tetragonal BaNb7O9 (No. 123), Se at the O position (site 1 of 4), 1/18 substitution by SevenNet-l3i5 (machine-learned potential) → energy of substitution 3.7 eV
ScRh3Si7 (R-3c), Pb substituting for Si (9-fold site), 1 in 28 by SevenNet-l3i5 (machine-learned potential) → energy of substitution 2.2 eV
monoclinic Hf3SnS4Se2Te2 (No. 8) by rev-vdW-DF2 → cell volume per atom 26 Å³/atom
rhombohedral MoPd4 (No. 166), (10-11)-oriented surface, film thickness 7.1 Å by r2SCAN+D3(BJ)-ATM → surface energy 2.2 J/m²
YPtSi (Pnma), Zr substituting for Y, 1 in 8 by PET-MAD-S 1.6 (machine-learned potential) → energy of substitution 0.4 eV
cubic ordered Mg0.5Zn0.5Ag (No. 225), (110)-oriented surface, film thickness 9.0 Å by r2SCAN → WF 4.3 eV
ScGeBiTe4, 2D sheet by PBEsol (remark: doubtful) → CBM depth below vacuum 4.8 eV
Y2MnPt3Al4 (P-4m2), neutral Pt vacancy (5-fold site), 30-atom cell by r2SCAN → DOS within ~0.4 eV of EF 0.570 states/eV per atom, spin polarisation near the Fermi level -3.08 %, total magnetic moment per cell 9.916 μB, largest local spin magnetic moment μ_spin 3.764 μB
tetragonal Ca2MgZn4Ge3 (No. 115), Ag at the Mg position, 1/4 substitution by BEEF-vdW (remark: doubtful: it includes the strain energy of another functional's geometry) → energy of substitution 0.2 eV
rhombohedral Pd4Ga3Ge (No. 146) by PBEsol → DOS within ~0.4 eV of EF 0.218 states/eV per atom
orthorhombic Hf2TaNbGe2 (No. 71), Zr at the Hf position, 1/10 substitution by PBEsol → DOS within ~0.4 eV of EF 0.475 states/eV per atom
Ga4B4P5TeSb2 (P1), far pair by r2SCAN (remark: doubtful) → calculated max. energy gap near EF 0.698 eV
VPdAu (I4mm), (110) surface, 3.9 Å film by PBEsol (remark: doubtful) → largest local spin magnetic moment μ_spin 1.076 μB
PdPt2NiGe2 (P3m1), (11-20) surface, 6.0 Å film by HSE06 → DOS within ~0.2 eV of EF 0.469 states/eV per atom
MgCu2O4 (I41/amd), neutral H interstitial, 28-atom cell by r2SCAN+D3(BJ) (remark: doubtful: the moment doesn't fit the electron count, so bands are partly filled on this k-mesh) → calculated max. energy gap near EF 0.380 eV, calculated HOMO-LUMO energy gap ΔEHL 0.000 eV
tetragonal IrPd3 (No. 139), neutral O interstitial, Ir-rich case, periodic cell with 32 atoms by PBEsol → formation energy E_f 1.3 eV
tetragonal Al2SnSe (No. 122) by r2SCAN-L → electron effective mass m* 0.10 m_e
monoclinic Ba8CuGa2 (No. 12), (110)-oriented surface, film thickness 10.8 Å by HSE06 → calculated band gap Eg 0.0 eV
tetragonal Ti2Ru3IrAl2 (No. 123), Co at the Ru position (next to 4 Al and 4 Ti), 1/12 substitution by r2SCAN+rVV10 → energy of substitution 0.7 eV
Li2Ag2TiS4 (I-42m), Zr substituting for Ti, 1 in 4 by PET-OMat-S (machine-learned potential) → energy of substitution -0.4 eV
monoclinic CsRb3TeSSe4 (No. 8) by r2SCAN → hole conductivity effective mass (directional harmonic mean) 2.345 m_e, mixing energy relative to Rb4TeSSe4 and Cs4TeSSe4 in the Cm structure -0.994 meV atom⁻¹
orthorhombic Li4CuNBr2 (No. 71), (100)-oriented surface, film thickness 9.1 Å by HSE06 → CBM depth below vacuum 2.9 eV
rhombohedral ordered In0.5Al0.5Sb (No. 160), (11-20)-oriented surface, film thickness 9.0 Å by PBEsol → calculated band gap Eg 0.7 eV
orthorhombic ordered GeSe0.5Te0.5 (No. 26), 2D sheet, 3L by TASK (remark: doubtful: the cells may differ in a second way, such as a distortion that only some of them made, so their differences needn't come from the stated change) → ionization potential (IP) 4.0 eV
trigonal TiPt2S2Se4 (No. 164), neutral vacancy on the Se sublattice (site 2 of 2), 36-site supercell, all Δμ = 0 relative to the elemental phases by PET-OMat-S (machine-learned potential) (remark: doubtful: it includes the strain energy of another functional's geometry) → formation energy E_f 1.5 eV
trigonal MgCdZn4S6 (No. 156), neutral Mg antisite on the Zn site (site 3 of 4), 36-site supercell, all Δμ = 0 relative to the elemental phases by vdW-DF2 (remark: doubtful: it includes the strain energy of another functional's geometry) → formation energy E_f -1.2 eV
Nb7AlB6 (P-1), close pair by r2SCAN → DOS within ~0.4 eV of EF 0.253 states/eV per atom, binding energy Eb of the defect pair (negative for attraction) -0.112 eV
hexagonal LaRh2 (No. 194), (10-10)-oriented surface, film thickness 13.9 Å by r2SCAN → surface energy 1.5 J/m²
tetragonal PbTiO3 (No. 99), Ga at the Pb position, 16.7% Ga substitution by LDA+U → total magnetic moment per cell 1 μB, largest local spin magnetic moment μ_spin 0.498 μB
tetragonal ScZn2Ge (No. 123), neutral vacancy on the Sc sublattice, 32-site supercell, all Δμ = 0 relative to the elemental phases by SevenNet-0 (machine-learned potential) → formation energy E_f 2.4 eV
MnAl12 (Im-3), Pb substituting for Al, 1 in 24 by optPBE-vdW → DOS within ~0.4 eV of EF 0.323 states/eV per atom
monoclinic Mn2CoPd8 (No. 12) by MACE-MPA-0 (machine-learned potential) → elastic Debye temperature θD 308.9 K